Computed values

Formula & Space group & Case & Functional & Theoretical widest gap in the density of states around E$_{F}$ [eV] & Theoretical gap between the highest occupied and lowest unoccupied levels [eV] \\
\hline
Cd5HgS3Se3 & P3m1 & Al substituting for Cd (site 1 of 5), 1 in 15 & HSE06 & 1.037 & 0.000 \\